{"formula": "Rb3Ge3Br2ClI6", "sg": "Cm", "case": "(001) biaxial strain, ε = -0.75%", "xc": "GGA-PBEsol", "lattice constant a [Å]": 13.35, "lattice constant b [Å]": 8.193, "lattice constant c [Å]": 10.06, "density [g/cm³]": 4.329, "mean distance to the nearest neighbour [Å]": 2.866, "shortest distance from Br to its first shell of neighbours [Å]": 2.533}
{"formula": "ordered Sn0.5Ge2.5N4", "sg": "Pm", "xc": "PET-MAD-S 1.6 (machine-learned potential)", "shear modulus (Hill average) [GPa]": 68.31, "Young's modulus (Hill average) [GPa]": 179.0, "Poisson's ratio (Hill average)": 0.310, "Vickers hardness (empirical estimate) [GPa]": 10.31, "longitudinal speed of sound in a polycrystal [km/s]": 6.772, "transverse speed of sound in a polycrystal [km/s]": 3.552}
{"formula": "LiF", "case": "under an applied pressure of 10 GPa", "xc": "GLLB-SC", "remark": "doubtful", "hole mass (harmonic mean over directions) [m_e]": 2.092}
{"formula": "GaZn", "sg": "P-6m2", "case": "on the lattice of CdZn", "xc": "GGA-PBE", "density of states within about 0.2 eV of the Fermi level [states/eV per atom]": 0.382}
{"formula": "LaYO3", "sg": "P3m1", "case": "(10-10) biaxial strain, ε = -0.5%", "xc": "GGA-PBE", "volume [Å³/atom]": 15.2}
{"formula": "Mg2SiO4", "sg": "P-3m1", "case": "+2% uniaxial strain along [0001]", "xc": "GGA-PBEsol", "lowest optical phonon at the zone centre (negative if imaginary) [cm⁻¹]": 139.9}
{"formula": "CrOCl", "case": "atomically thin sheet, isotropic in-plane strain of +1.6%", "xc": "r²SCAN", "magnetic moment [μB/atom]": 1.00}
{"formula": "Cu2InScO4", "sg": "P-3m1", "xc": "MACE-MPA-0 (machine-learned potential)", "lowest optical phonon at the zone centre (negative if imaginary) [cm⁻¹]": 36.12}
{"formula": "Mg2Zn3O5", "sg": "R3m", "xc": "MACE-MPA-0 (machine-learned potential)", "formation energy [eV/atom]": -2.04}
{"formula": "ZrTaS3Te", "sg": "P3m1", "xc": "SCAN", "calculated band gap [eV]": 0.00}
{"formula": "ZrTiNb2N4", "sg": "C2/m", "case": "+2% uniaxial strain along [100]", "xc": "GGA-PBE", "calculated band gap [eV]": 0.00}
{"formula": "FePtNi2", "sg": "P2/m", "case": "(010) biaxial strain, ε = +0.75%", "xc": "GGA-PBEsol", "magnetic moment [μB/atom]": 1.16}
{"formula": "C54-TiSi2", "case": "under an applied pressure of 3 GPa", "xc": "PET-MAD-S 1.6 (machine-learned potential)", "lowest optical phonon at the zone centre (negative if imaginary) [cm⁻¹]": 203.9}
{"formula": "YAu2", "sg": "I4/mmm", "xc": "GGA-PBEsol", "volume [Å³/atom]": 20.2}
{"formula": "Sr2AlMnO5F", "sg": "Pmmm", "xc": "GGA-PBEsol", "remark": "not the ground state", "volume [Å³/atom]": 10.9}
{"formula": "WSO6", "sg": "P4mm", "xc": "PW91", "lowest optical phonon at the zone centre (negative if imaginary) [cm⁻¹]": -188.9}